trigonal YPdZn (No. 157), In atom occupying a Zn lattice site, 1/9 substitution by DFT (PBEsol) -> density of states within about 0.4 eV of the Fermi energy 0.650 states/eV per atom
tetragonal NbCuIn2 (No. 123), neutral antisite In on the Nb sublattice, 32 atoms per supercell by HSE06 hybrid DFT -> density of states within about 0.4 eV of the Fermi energy 0.300 states/eV per atom